According to r2SCAN meta-GGA, Zr₂InN in R-3m (remark: doubtful) has a lattice parameter c of 22.48 angstrom.
At the DFT (PBEsol) level, Co₄Ag₂AlSn in P4/mmm (2/2 superlattice) (remark: doubtful) shows a lattice parameter c of 12.73 angstrom.
According to DFT (PBEsol), MnCuCo₄Sn₂ in P4/mmm (2/2 superlattice) (remark: doubtful) has a lattice parameter c of 13.29 angstrom.